First-principles data

Al$_2$Zn$_5$S$_8$ in I$\bar{4}$m2, #119, electrons
functional: HSE06+SOC
highest power factor over relaxation time (with a coefficient of at least 100 microvolt per K, 300 K): 2.0 ×10¹⁰ W/(m K² s)
highest power factor over relaxation time (with a coefficient of at least 100 microvolt per K, 600 K): 5.8 ×10¹⁰ W/(m K² s)